DFT results

With DFT (PBEsol), we obtain for NaICl2 (P63/mmc) a harmonic average of the effective mass of holes over crystal directions of 1.246 m_e. Calculations on C4H6 (C2/m, No. 12) with HSE06+D3(BJ) (remark: doubtful) yield a harmonic average of the effective mass of holes over crystal directions of 1.304 m_e. With r2SCAN meta-GGA, we obtain for ordered Cs0.25Rb0.25K0.5Cl (P2/m, No. 10) (remark: doubtful) a harmonic average of the effective mass of holes over crystal directions of 1.916 m_e. Calculations on C5H8F4N2O (C2/c, No. 15) with r²SCAN+D3(BJ) (remark: doubtful) yield a harmonic average of the effective mass of holes over crystal directions of 8.216 m_e. Calculations on C17H22O5S (P1, No. 1) (at 1.5 gigapascals) with optB86b-vdW (remark: doubtful) yield a harmonic average of the effective mass of holes over crystal directions of 4.929 m_e. With WC, we obtain for ordered Ta0.5Nb0.5N (Imm2, No. 44) a harmonic average of the effective mass of holes over crystal directions of 0.163 m_e. With rVV10, we obtain for C2Cl4N3P (Cmcm, No. 63) (ε = -3% along [001], all other strain components zero) a harmonic average of the effective mass of holes over crystal directions of 1.703 m_e, an energy difference ΔE with respect to the unstrained lattice of 2.518 meV/atom and a uniaxial stress (+ tensile, − compressive) of -1.582 GPa. With TASK, we obtain for ordered In0.5Ga0.5Se (P42/m, No. 84) a harmonic average of the effective mass of holes over crystal directions of 1.075 m_e and a median optical transition energy of 6.122 eV. Calculations on Rh4Sb4SeS3 (R3) (+3% biaxial strain in the (0001) plane) with r2SCAN meta-GGA yield a harmonic average of the effective mass of holes over crystal directions of 0.405 m_e, an energy difference ΔE with respect to the unstrained lattice of 24.11 meV/atom and a mean biaxial stress (tension positive) of 6.489 GPa. With rev-vdW-DF2, we obtain for CaS2C2O6F6 (R-3) (+2.4% biaxial strain in the (0001) plane) (remark: doubtful) a harmonic average of the effective mass of holes over crystal directions of 6.103 m_e. Calculations on Tl2PdF3Br (Amm2, No. 38) with WC yield a harmonic average of the effective mass of holes over crystal directions of 0.867 m_e. Calculations on PbSrInSbO6 (F-43m, No. 216) with HLE17 (remark: doubtful) yield a harmonic average of the effective mass of holes over crystal directions of 1.489 m_e. With r2SCAN meta-GGA, we obtain for Ag5FCl4 (I4/mmm, No. 139) (remark: doubtful) a harmonic average of the effective mass of holes over crystal directions of 2.249 m_e. Calculations on Na2PbBr4 (C2/m, No. 12) with DFT (PBEsol) yield a harmonic average of the effective mass of holes over crystal directions of 0.702 m_e. With vdW-DF3-opt1, we obtain for C6H16O4P2 (P-1) (remark: doubtful) a harmonic average of the effective mass of holes over crystal directions of 1.585 m_e. With DFT (PBEsol), we obtain for AsNO (I212121, No. 24) a harmonic average of the effective mass of holes over crystal directions of 2.145 m_e, an arithmetic mean of the Voigt and Reuss shear moduli of 26.32 GPa, an isotropic Young's modulus in the Voigt–Reuss–Hill (VRH) scheme of 64.73 GPa, a Poisson's ratio (Hill) of 0.230 and a vL (polycrystal) of 4.394 km s⁻¹. With rSCAN, we obtain for In2Al4As5Sb (P3m1, No. 156) ((0001) in-plane biaxial strain of +1%) a harmonic average of the effective mass of holes over crystal directions of 0.255 m_e, an energy difference ΔE with respect to the unstrained lattice of 2.237 meV/atom and a mean biaxial stress (tension positive) of 1.411 GPa. Calculations on Au2MoO4 (Fd-3m) with LAK yield a harmonic average of the effective mass of holes over crystal directions of 2.741 m_e. Calculations on BeZn3SSe3 (Cm, No. 8) with r2SCAN meta-GGA yield a harmonic average of the effective mass of holes over crystal directions of 0.353 m_e. Calculations on ZrTeSe4 (C2/m, No. 12) with DFT-LDA yield a harmonic average of the effective mass of holes over crystal directions of 0.090 m_e. Calculations on beta-O (R-3m, No. 166) ((0001) in-plane biaxial strain of -1%) with DFT-LDA (remark: doubtful) yield a harmonic average of the effective mass of holes over crystal directions of 3.018 m_e. Calculations on KRhSe2 (R-3m) (-1% uniaxial strain along [0001]) with mBJ yield a harmonic average of the effective mass of holes over crystal directions of 1.415 m_e. With DFT (PBEsol), we obtain for Cd3Be3S2Se4 (P3m1, No. 156) a harmonic average of the effective mass of holes over crystal directions of 0.456 m_e. With DFT (PBEsol), we obtain for LiAgAl2Se4 (I-4, No. 82) (remark: doubtful) a harmonic average of the effective mass of holes over crystal directions of 1.450 m_e.